Calculated properties

crystal; system; theory; remark; result
amorphous mixed oxide of indium, gallium and zinc in the atomic proportions 3:1:1; "O atom (bonded to 2 In and 2 Zn; 3.15 Å from the defect) at an O vacancy (charge +2; the missing O was bonded to 3 In and 1 Zn; nearest metals In at 2.2 Å, In at 2.4 Å, Zn at 2.7 Å, In at 2.7 Å and Zn at 2.9 Å)"; HSE06 on r²SCAN geometries; "such values missed their lab check; a learned potential made the glass"; quadrupole coupling C_Q of ¹⁷O -2.22 MHz
a-InGaO (In:Ga = 3:1); "O atom (bonded to 2 In and 1 Ga; 3.36 Å from the defect) at interstitial H (charge -1; as a hydroxyl; nearest metals Ga at 2.4 Å, In at 2.4 Å, In at 2.5 Å, In at 2.7 Å and In at 3.5 Å)"; HSE06 on r²SCAN geometries; "such values missed their lab check; a learned potential made the glass; metals trap two of the electrons, and in HSE06 such forms are almost never as stable as charge +1; includes a lasting rearrangement of the glass"; quadrupole coupling C_Q of ¹⁷O 4.67 MHz
a-InGaO (In:Ga = 1:5); "O atom (bonded to 3 Ga; 3.56 Å from the defect) at an O vacancy holding two H (charge +2; as one H on metal and a hydroxyl; the missing O was bonded to 1 In and 2 Ga; nearest metals Ga at 1.8 Å, Ga at 1.9 Å, In at 2.5 Å, Ga at 3.2 Å and Ga at 3.6 Å)"; LAK on r²SCAN geometries; "such values missed their lab check; a learned potential made the glass"; quadrupole coupling C_Q of ¹⁷O 5.20 MHz
a-InGaO (In:Ga = 2:1); "O atom (bonded to 2 In and 2 Ga; 3.91 Å from the defect) at interstitial H (charge +1; as a hydroxyl; nearest metals Ga at 2.4 Å, Ga at 2.4 Å, Ga at 2.4 Å, In at 2.8 Å and In at 2.9 Å)"; r2SCAN; "such values missed their lab check; a learned potential made the glass"; "quadrupole coupling C_Q of ¹⁷O 3.26 MHz; field-gradient asymmetry η 0.88"
amorphous mixed oxide of indium, gallium and zinc in the atomic proportions 1:1:2; "O atom (bonded to 2 In and 2 Zn; 3.67 Å from the defect) at interstitial H (charge +1; as a hydroxyl; nearest metals Zn at 2.4 Å, Zn at 2.4 Å, Zn at 2.5 Å, In at 2.7 Å and Zn at 2.8 Å)"; r2SCAN; "such values missed their lab check; a learned potential made the glass; includes a lasting rearrangement of the glass"; "quadrupole coupling C_Q of ¹⁷O -3.12 MHz; field-gradient asymmetry η 0.38"
a-InZnO (In:Zn = 5:1); O atom (bonded to 3 In and 1 Zn at 2.12 to 2.32 Å), defect-free, quenched sample 7; r²SCAN with semicore states; "such values missed their lab check; a learned potential made the glass"; quadrupole coupling C_Q of ¹⁷O 3.66 MHz
amorphous mixed oxide of indium, gallium and zinc in the atomic proportions 3:2:1; "O atom (bonded to 3 In, 1 Ga and 1 Zn; 3.91 Å from the defect) at interstitial H (charge +1; as a hydroxyl; nearest metals Zn at 2.3 Å, Ga at 2.4 Å, In at 2.6 Å, Ga at 3.0 Å and In at 3.0 Å)"; r2SCAN; "such values missed their lab check; a learned potential made the glass"; "quadrupole coupling C_Q of ¹⁷O -2.85 MHz; field-gradient asymmetry η 0.86"
a-GaZnO (Ga:Zn = 5:1); O atom (bonded to 3 Ga at 1.80 to 2.13 Å), defect-free, quenched sample 8; r²SCAN with semicore states; "such values missed their lab check; a learned potential made the glass"; quadrupole coupling C_Q of ¹⁷O 5.41 MHz
glassy Ga2O3; "O atom (bonded to 3 Ga; 2.83 Å from the defect) at an O vacancy holding two H (charge 0; as two H on metals; the missing O was bonded to 3 Ga; nearest metals Ga at 1.9 Å, Ga at 2.2 Å, Ga at 2.6 Å, Ga at 2.7 Å and Ga at 2.9 Å)"; HSE06 on r²SCAN geometries; "such values missed their lab check; a learned potential made the glass"; quadrupole coupling C_Q of ¹⁷O 5.64 MHz
amorphous mixed oxide of indium, gallium and zinc in the atomic proportions 1:3:6; O atom (bonded to 1 In and 2 Zn at 1.93 to 2.00 Å), defect-free, quenched sample 8; r²SCAN with semicore states; "such values missed their lab check; a learned potential made the glass"; quadrupole coupling C_Q of ¹⁷O 4.96 MHz
amorphous In-Ga-Zn oxide (In:Ga:Zn = 10:1:1); "O atom (of a hydroxyl; neighbours In at 2.25 Å (which has 6 O), In at 2.27 Å (6 O), In at 2.28 Å (6 O); H at 0.983 Å; 0.98 Å from the defect) at interstitial H (charge +1; as a hydroxyl; nearest metals In at 2.8 Å, In at 2.9 Å, In at 2.9 Å, In at 3.0 Å and In at 3.0 Å)"; LAK on r²SCAN geometries; "such values missed their lab check; a learned potential made the glass; includes a lasting rearrangement of the glass"; "quadrupole coupling C_Q of ¹⁷O -5.47 MHz; field-gradient asymmetry η 0.16"
a-InZnO (In:Zn = 1:5); "O atom (bonded to 4 Zn; 3.35 Å from the defect) at an O vacancy with one H 2.3 Å away (charge -1; as H on metal; the missing O was bonded to 1 In and 4 Zn; the metals nearest to the vacant site are Zn at 1.5 Å, Zn at 1.7 Å, Zn at 2.0 Å, Zn at 2.4 Å and In at 2.4 Å)"; r2SCAN; "such values missed their lab check; a learned potential made the glass; it may ionize in a larger cell; metals trap two of the electrons, and in HSE06 such forms are almost never as stable as charge +1"; "quadrupole coupling C_Q of ¹⁷O -3.03 MHz; field-gradient asymmetry η 0.73"
amorphous mixed oxide of indium, gallium and zinc in the atomic proportions 1:4:1; "O atom (of a hydroxyl; neighbours Ga at 1.87 Å (which has 4 O), In at 2.24 Å (6 O), Zn at 2.49 Å (4 O); H at 0.973 Å; 0.97 Å from the defect) at interstitial H (charge +1; as a hydroxyl; nearest metals Ga at 2.3 Å, Ga at 2.6 Å, In at 2.7 Å, Zn at 3.0 Å and Ga at 3.2 Å)"; r2SCAN; "such values missed their lab check; a learned potential made the glass; the sign means little, as η is near 1"; "quadrupole coupling C_Q of ¹⁷O -5.14 MHz; field-gradient asymmetry η 0.93"
a-InZnO (In:Zn = 2:1); "O atom (bonded to 4 In; 3.15 Å from the defect) at an O vacancy (charge +2; the missing O was bonded to 4 In and 1 Zn; nearest metals Zn at 2.3 Å, In at 2.4 Å, In at 2.4 Å, In at 2.5 Å and In at 2.8 Å)"; LAK on r²SCAN geometries; "such values missed their lab check; a learned potential made the glass; includes a lasting rearrangement of the glass"; quadrupole coupling C_Q of ¹⁷O 2.41 MHz
a-InGaO (In:Ga = 1:1); "O atom (bonded to 2 In and 1 Ga; to 3 In and 1 Ga without the defect; 2.91 Å from the defect) at an O vacancy holding one H (charge -1; as H on metal; the missing O was bonded to 2 In and 1 Ga; nearest metals Ga at 1.9 Å, In at 2.3 Å, In at 2.5 Å, In at 3.6 Å and Ga at 3.7 Å)"; LAK on r²SCAN geometries; "such values missed their lab check; a learned potential made the glass; it may ionize in a larger cell; metals trap two of the electrons, and in HSE06 such forms are almost never as stable as charge +1"; quadrupole coupling C_Q of ¹⁷O 3.38 MHz
amorphous In-Ga-Zn oxide (In:Ga:Zn = 2:1:3); "O atom (bonded to 2 In and 1 Zn; to 2 In and 2 Zn without the defect; 1.66 Å from the defect) at an O vacancy (charge +2; the missing O was bonded to 3 In and 1 Zn; nearest metals In at 2.2 Å, Zn at 2.4 Å, In at 2.4 Å, In at 2.5 Å and Zn at 2.8 Å)"; LAK on r²SCAN geometries; "such values missed their lab check; a learned potential made the glass"; quadrupole coupling C_Q of ¹⁷O 4.93 MHz
a-GaZnO (Ga:Zn = 1:5); O atom (bonded to 4 Zn at 1.95 to 2.02 Å) (the lower in coupling of 2 such), defect-free, quenched sample 3; r²SCAN with semicore states; "such values missed their lab check; a learned potential made the glass"; quadrupole coupling C_Q of ¹⁷O 2.12 MHz
amorphous Ga-Zn oxide (Ga:Zn = 1:1); O atom (bonded to 1 Ga and 2 Zn at 1.83 to 1.96 Å), defect-free, quenched sample 5; r²SCAN with semicore states; "such values missed their lab check; a learned potential made the glass; the sign means little, as η is near 1"; quadrupole coupling C_Q of ¹⁷O -4.95 MHz
amorphous mixed oxide of indium, gallium and zinc in the atomic proportions 4:2:3; "O atom (bonded to 1 In and 3 Zn; 3.33 Å from the defect) at an O vacancy holding one H (charge -1; as H on metal; the missing O was bonded to 1 In, 1 Ga and 1 Zn; nearest metals Ga at 1.8 Å, Zn at 2.5 Å, In at 2.6 Å, Zn at 3.0 Å and In at 3.5 Å)"; HSE06 on r²SCAN geometries; "such values missed their lab check; a learned potential made the glass; it may ionize in a larger cell; metals trap two of the electrons, and in HSE06 such forms are almost never as stable as charge +1"; quadrupole coupling C_Q of ¹⁷O 0.96 MHz
glassy In2O3; O atom (bonded to 4 In at 2.12 to 2.17 Å), defect-free, quenched sample 6; LAK on r²SCAN geometries; "such values missed their lab check; a learned potential made the glass; the sign means little, as η is near 1"; quadrupole coupling C_Q of ¹⁷O -1.69 MHz
amorphous mixed oxide of indium, gallium and zinc in the atomic proportions 1:2:1; O atom (bonded to 2 Ga and 1 Zn at 1.88 to 2.03 Å), defect-free, quenched sample 5; r²SCAN with semicore states; "such values missed their lab check; a learned potential made the glass"; quadrupole coupling C_Q of ¹⁷O 3.89 MHz
amorphous mixed oxide of indium, gallium and zinc in the atomic proportions 5:1:3; "O atom (bonded to 2 In and 2 Zn; 3.47 Å from the defect) at an O vacancy holding one H (charge -1; as H on metal; the missing O was bonded to 2 In and 2 Zn; nearest metals Zn at 1.7 Å, Zn at 2.0 Å, In at 2.3 Å, In at 2.4 Å and Ga at 3.5 Å)"; LAK on r²SCAN geometries; "such values missed their lab check; a learned potential made the glass; it may ionize in a larger cell; metals trap two of the electrons, and in HSE06 such forms are almost never as stable as charge +1"; quadrupole coupling C_Q of ¹⁷O 2.37 MHz
a-GaZnO (Ga:Zn = 1:2); "O atom (bonded to 2 Ga and 1 Zn; 2.88 Å from the defect) at an O vacancy holding two H (charge +2; as one H on metal and a hydroxyl; the missing O was bonded to 4 Zn; nearest metals Zn at 1.8 Å, Zn at 1.9 Å, Zn at 2.1 Å, Zn at 2.4 Å and Zn at 3.4 Å)"; LAK on r²SCAN geometries; "such values missed their lab check; a learned potential made the glass"; quadrupole coupling C_Q of ¹⁷O 5.08 MHz
a-InZnO (In:Zn = 1:2); O atom (bonded to 2 In and 2 Zn at 1.93 to 2.35 Å), defect-free, quenched sample 3; LAK on r²SCAN geometries; "such values missed their lab check; a learned potential made the glass"; quadrupole coupling C_Q of ¹⁷O 1.52 MHz
a-InZnO (In:Zn = 1:3); "O atom (bonded to 4 Zn; 2.65 Å from the defect) at interstitial H (charge -1; as a hydroxyl; nearest metals Zn at 2.5 Å, Zn at 2.6 Å, Zn at 2.7 Å, Zn at 2.7 Å and In at 2.9 Å)"; r2SCAN; "such values missed their lab check; a learned potential made the glass; it may ionize in a larger cell; metals trap two of the electrons, and in HSE06 such forms are almost never as stable as charge +1; includes a lasting rearrangement of the glass"; "quadrupole coupling C_Q of ¹⁷O 1.22 MHz; field-gradient asymmetry η 0.39"
amorphous In-Ga-Zn oxide (In:Ga:Zn = 4:1:1); "O atom (bonded to 1 In, 1 Ga and 2 Zn; 2.53 Å from the defect) at interstitial H (charge -1; as H on metal; nearest metals Ga at 1.6 Å, Zn at 1.8 Å, In at 2.5 Å, Zn at 2.7 Å and Ga at 3.1 Å)"; r2SCAN; "such values missed their lab check; a learned potential made the glass; usually not the lowest form at this charge; includes a lasting rearrangement of the glass"; "quadrupole coupling C_Q of ¹⁷O -3.54 MHz; field-gradient asymmetry η 0.81"
amorphous mixed oxide of indium, gallium and zinc in the atomic proportions 5:1:6; "O atom (bonded to 3 In and 1 Zn; 3.25 Å from the defect) at an O vacancy (charge 0; the missing O was bonded to 4 Zn; nearest metals Zn at 1.6 Å, Zn at 1.6 Å, Zn at 1.7 Å, Zn at 2.1 Å and Ga at 3.5 Å)"; LAK on r²SCAN geometries; "such values missed their lab check; a learned potential made the glass"; quadrupole coupling C_Q of ¹⁷O 1.55 MHz
amorphous mixed oxide of indium, gallium and zinc in the atomic proportions 2:1:1; "O atom (bonded to 1 In, 1 Ga and 2 Zn; 2.26 Å from the defect) at interstitial H (charge -1; as a hydroxyl; nearest metals Zn at 2.4 Å, Zn at 2.4 Å, Ga at 2.8 Å, In at 2.9 Å and Ga at 3.0 Å)"; LAK on r²SCAN geometries; "such values missed their lab check; a learned potential made the glass; it may ionize in a larger cell; metals trap two of the electrons, and in HSE06 such forms are almost never as stable as charge +1"; quadrupole coupling C_Q of ¹⁷O 3.86 MHz
amorphous InGaZnO4 (cooled at 3 K/ps); "O atom (bonded to 1 In and 2 Ga; 2.89 Å from the defect) at an O vacancy with one H 3.7 Å away (charge -1; as H on metal; the missing O was bonded to 1 In, 1 Ga and 2 Zn; the metals nearest to the vacant site are Ga at 1.2 Å, Ga at 1.7 Å, Ga at 2.8 Å, Zn at 3.0 Å and In at 3.3 Å)"; HSE06 on r²SCAN geometries; "such values missed their lab check; a learned potential made the glass; it may ionize in a larger cell; metals trap two of the electrons, and in HSE06 such forms are almost never as stable as charge +1"; quadrupole coupling C_Q of ¹⁷O 5.85 MHz
amorphous mixed oxide of indium, gallium and zinc in the atomic proportions 1:1:4; "O atom (bonded to 1 In and 3 Zn; 3.27 Å from the defect) at interstitial H (charge +1; as a hydroxyl; nearest metals Zn at 2.4 Å, Zn at 2.4 Å, Zn at 2.4 Å, Zn at 2.6 Å and In at 2.7 Å)"; HSE06 on r²SCAN geometries; "such values missed their lab check; a learned potential made the glass; includes a lasting rearrangement of the glass"; quadrupole coupling C_Q of ¹⁷O 3.37 MHz
amorphous mixed oxide of indium, gallium and zinc in the atomic proportions 1:3:2; "O atom (bonded to 1 In, 1 Ga and 2 Zn; 3.66 Å from the defect) at an O vacancy holding one H (charge -1; as H on metal; the missing O was bonded to 2 Ga and 2 Zn; nearest metals Ga at 1.8 Å, Zn at 2.2 Å, Ga at 2.4 Å, Zn at 3.3 Å and Ga at 3.6 Å)"; LAK on r²SCAN geometries; "such values missed their lab check; a learned potential made the glass; metals trap two of the electrons, and in HSE06 such forms are almost never as stable as charge +1"; quadrupole coupling C_Q of ¹⁷O 3.25 MHz
amorphous In-Ga-Zn oxide (In:Ga:Zn = 2:3:1); O atom (bonded to 1 In and 2 Ga at 1.82 to 2.18 Å), defect-free, quenched sample 6; LAK on r²SCAN geometries; "such values missed their lab check; a learned potential made the glass"; quadrupole coupling C_Q of ¹⁷O 3.49 MHz